Formula	Case	Theory	Remark	ΔG° at 25 °C [kJ/mol]
the aqueous conversion of [Cu(C3H4N2)(OH)(H2O)3]⁺ (square pyramidal, doublet, ligand bound by 1 ring N, protonated at ring N) to [Cu(C3H4N2)(OH)(H2O)4]⁺ (octahedral, doublet, ligand bound by 1 ring N, protonated at ring N)	balanced by liquid water; ligand, in any protonation state: imidazole	r2SCAN-D4/SMD//B3LYP-D4 with no outer waters	not checked against measurements	6.7
the aqueous conversion of [Cr(C2H7NO)(H2O)5]³⁺ (octahedral, quartet, ligand bound by 1 alcohol O, protonated at amine N) to [Cr(C2H8NO)(OH)(H2O)4]³⁺ (octahedral, quartet, ligand bound by 1 alcohol OH, protonated at amine N and coordinated alcohol O)	balanced by liquid water; ligand, in any protonation state: ethanolamine	ωB97M-V/SMD//B3LYP-D4 with no outer waters	not checked against measurements	2.2
aqueous conversion of [Bi(H3SiO4)(H2O)7]²⁺ (dodecahedral, singlet, ligand bound by 1 O, protonated at O ×3) to [Bi(H3SiO4)(H2O)5]²⁺ (pentagonal pyramidal, singlet, ligand bound by 1 O, protonated at O ×3)	balanced by liquid water; ligand, in any protonation state: silicate	ωB97M-V/SMD//B3LYP-D4 with 12 explicit outer waters and a learned potential's vibrations	not checked against measurements; unsure by about 10 kJ/mol	2.0
aqueous conversion of [Ca(NO3)(H2O)6]⁺ (distorted dodecahedral, singlet, ligand bound by 2 O) to [Ca(NO3)(H2O)5]⁺ (pentagonal bipyramidal, singlet, ligand bound by 2 O)	balanced by liquid water; ligand, in any protonation state: nitrate	r2SCAN-D4/SMD//B3LYP-D4 with no outer waters	not checked against measurements	-0.4
aqueous conversion of [La(NO3)(H2O)7]²⁺ (square antiprismatic, singlet, ligand bound by 1 O) to [La(NO3)(H2O)7]²⁺ (capped square antiprismatic, singlet, ligand bound by 2 O)	ligand, in any protonation state: nitrate	LC-ωPBE-D3(BJ)/SMD//B3LYP-D4 with no outer waters	not checked against measurements	-9.1
aqueous conversion of [Fe(C3H6NO3)(H2O)4]²⁺ (octahedral, sextet, ligand bound by 1 alcohol O and 1 carboxyl O, protonated at amine N) to [Fe(C3H7NO3)(OH)(H2O)4]²⁺ (octahedral, sextet, ligand bound by 1 carboxyl O, protonated at alcohol O and amine N)	balanced by liquid water; ligand, in any protonation state: L-serinate	ωB97M-V/SMD//B3LYP-D4 with 12 explicit outer waters and a learned potential's vibrations	not checked against measurements; unsure by about 10 kJ/mol	17.0
aqueous conversion of [ZnCl3(H2O)]⁻ (tetrahedral, singlet) to [ZnCl3(H2O)2]⁻ (trigonal bipyramidal, singlet)	water in the balanced reaction taken as liquid	ωB97M-V/SMD//B3LYP-D4 with no outer waters	not checked against measurements	17.4
aqueous conversion of [SiO(H2SiO4)(H3SiO4)(OH)]²⁻ (tetrahedral, singlet, ligand bound by 2 O, protonated at O ×5) to [Si(H2SiO4)2(OH)2]²⁻ (tetrahedral, singlet, ligand bound by 2 O, protonated at O ×4)	balanced by liquid water; ligand, in any protonation state: silicate	ωB97M-V/SMD//B3LYP-D4 with no outer waters	not checked against measurements	9.2
aqueous conversion of [Sn(HPO4)(H2O)3] (distorted seesaw, singlet, ligand bound by 1 phosphoryl O, protonated at phosphoryl O) to [Sn(HPO4)(H2O)2] (trigonal pyramidal, singlet, ligand bound by 1 phosphoryl O, protonated at phosphoryl O)	balanced by liquid water; ligand, in any protonation state: phosphate	PBE0-D3(BJ)/SMD//B3LYP-D4 with no outer waters	not checked against measurements	5.1
aqueous conversion of [Mn(CH2N5)(H2O)5]⁺ (octahedral, sextet, ligand bound by 1 ring N) to [Mn(CH2N5)(H2O)4]⁺ (trigonal bipyramidal, sextet, ligand bound by 1 ring N)	balanced by liquid water; ligand, in any protonation state: 5-aminotetrazolate	PBE0-D3(BJ)/SMD//B3LYP-D4 with no outer waters	not checked against measurements	12.3
aqueous conversion of [Ti(C6H5O7)(OH)(H2O)2] (distorted octahedral, singlet, ligand bound by 1 alcohol O and 2 carboxyl O, protonated at carboxyl O) to [Ti(C6H6O7)(OH)2(H2O)2] (octahedral, singlet, ligand bound by 1 alcohol O and 1 carboxyl O, protonated at carboxyl O ×2)	balanced by liquid water; ligand, in any protonation state: citrate	PBE0-D3(BJ)/SMD//B3LYP-D4 with no outer waters	not checked against measurements	14.0
aqueous conversion of [Hf(NH2O)(OH)3(H2O)2] (distorted pentagonal bipyramidal, singlet, ligand bound by 1 O on N and 1 amine N) to [Hf(NH2O)(OH)3(H2O)] (trigonal prismatic, singlet, ligand bound by 1 O on N and 1 amine N)	balanced by liquid water; ligand, in any protonation state: hydroxylamine	PBE0-D3(BJ)/SMD//B3LYP-D4 with no outer waters	not checked against measurements	1.3
the aqueous conversion of [PbCl(OH)(H2O)2] (seesaw, singlet) to [PbCl(OH)] (bent, singlet)	balanced by liquid water	ωB97M-V/SMD//B3LYP-D4 with no outer waters	not checked against measurements	-0.9
aqueous conversion of [Sb(C4H4O6)(OH)(H2O)] (seesaw, singlet, ligand bound by 1 alcohol O and 1 carboxyl O, protonated at alcohol O and carboxyl O) to [Sb(C4H3O6)(H2O)] (seesaw, singlet, ligand bound by 2 alcohol O and 1 carboxyl O, protonated at carboxyl O)	balanced by liquid water; ligand, in any protonation state: L-tartrate	ωB97M-V/SMD//B3LYP-D4 with no outer waters	not checked against measurements	7.8
aqueous conversion of [Co(CH2N5)(H2O)5]⁺ (octahedral, quartet, ligand bound by 1 ring N) to [Co(CH2N5)(H2O)4]⁺ (trigonal bipyramidal, quartet, ligand bound by 1 ring N)	balanced by liquid water; ligand, in any protonation state: 5-aminotetrazolate	LC-ωPBE-D3(BJ)/SMD//B3LYP-D4 with no outer waters	not checked against measurements	15.0
the aqueous conversion of [Fe(NH3)6]³⁺ (octahedral, doublet) to [Fe(NH3)6]³⁺ (octahedral, sextet)	-	ωB97M-V/SMD//B3LYP-D4 with no outer waters	not checked against measurements	5.1
aqueous conversion of [Co(HO2)3(H2O)3]⁻ (octahedral, quartet, ligand bound by 3 O, protonated at O ×3) to [Co(HO2)3(H2O)2]⁻ (trigonal bipyramidal, quartet, ligand bound by 3 O, protonated at O ×3)	balanced by liquid water; ligand, in any protonation state: peroxide	r2SCAN-D4/SMD//B3LYP-D4 with no outer waters	not checked against measurements	-25.4
aqueous conversion of [Mg(HPO4)(H2O)5] (octahedral, singlet, ligand bound by 1 phosphoryl O, protonated at phosphoryl O) to [Mg(HPO4)(H2O)4] (octahedral, singlet, ligand bound by 2 phosphoryl O, protonated at phosphoryl O)	balanced by liquid water; ligand, in any protonation state: phosphate	PBE0-D3(BJ)/SMD//B3LYP-D4 with no outer waters	not checked against measurements	11.7
the aqueous conversion of [WO2(H3SiO4)2(H2O)2] (distorted octahedral, singlet, ligand bound by 2 O, protonated at O ×6) to [WO(H3SiO4)2(OH)2(H2O)] (octahedral, singlet, ligand bound by 2 O, protonated at O ×6)	balanced by liquid water; ligand, in any protonation state: silicate	PBE0-D3(BJ)/SMD//B3LYP-D4 with no outer waters	not checked against measurements	0.1
aqueous conversion of [Zr(C2H3O2)2(OH)2(H2O)] (pentagonal bipyramidal, singlet, ligand bound by 4 carboxyl O) to [Zr(C2H3O2)2(OH)2(H2O)3] (pentagonal bipyramidal, singlet, ligand bound by 2 carboxyl O)	balanced by liquid water; ligand, in any protonation state: acetate	ωB97M-V/SMD//B3LYP-D4 with 12 explicit outer waters and a learned potential's vibrations	not checked against measurements; unsure by about 10 kJ/mol	12.0
aqueous conversion of [MoOF4(H2O)]⁻ (distorted octahedral, doublet) to [MoOF4]⁻ (square pyramidal, doublet)	water in the balanced reaction taken as liquid	r2SCAN-D4/SMD//B3LYP-D4 with no outer waters	not checked against measurements	4.8
aqueous conversion of [Sn(H3SiO4)(H2O)4]⁺ (roughly square pyramidal, singlet, ligand bound by 1 O, protonated at O ×3) to [Sn(H3SiO4)(H2O)3]⁺ (seesaw, singlet, ligand bound by 1 O, protonated at O ×3)	balanced by liquid water; ligand, in any protonation state: silicate	PBE0-D3(BJ)/SMD//B3LYP-D4 with no outer waters	not checked against measurements	-10.5
aqueous conversion of [Cd(C4H4O6)(H2O)5] (capped trigonal prismatic, singlet, ligand bound by 1 alcohol OH and 1 carboxyl O, protonated at alcohol O and coordinated alcohol O) to [Cd(C4H4O6)(H2O)3] (octahedral, singlet, ligand bound by 1 alcohol OH and 2 carboxyl O, protonated at alcohol O and coordinated alcohol O)	balanced by liquid water; ligand, in any protonation state: L-tartrate	ωB97M-V/SMD//B3LYP-D4 with no outer waters	not checked against measurements	-14.8
aqueous conversion of [CeCl2(H2O)6]²⁺ (square antiprismatic, singlet) to [CeCl2(H2O)5]²⁺ (pentagonal bipyramidal, singlet)	water in the balanced reaction taken as liquid	r2SCAN-D4/SMD//B3LYP-D4 with no outer waters	not checked against measurements	15.8